Calculated properties

crystal  symmetry  method  result
K4MnSc3Te8  R-3m  r²SCAN+rVV10  nearest-neighbour bond length d(Mn–Te) 2.89 angstrom; nearest-neighbour bond length d(Sc–Te) 2.94 angstrom; nearest-neighbour bond length d(K–Te) 3.44 angstrom
orthorhombic InPd$_{2}$Sr  Pmma  DFT (r2SCAN)  nearest-neighbour bond length d(Pd–In) 2.68 angstrom; distance between nearest palladium atoms 2.82 angstrom; nearest-neighbour bond length d(Sr–Pd) 3.01 angstrom
cubic BeCoFeV  F$\bar{4}$3m  DFT (r2SCAN)  nearest-neighbour bond length d(Fe–Be) 2.35 angstrom; nearest-neighbour bond length d(V–Co) 2.35 angstrom; nearest-neighbour bond length d(V–Fe) 2.35 angstrom
rhombohedral Sn$_{3}$GeBr$_{8}$  R$\bar{3}$m  r²SCAN+rVV10  nearest-neighbour bond length d(Ge–Br) 2.84 angstrom; nearest-neighbour bond length d(Sn–Br) 2.97 angstrom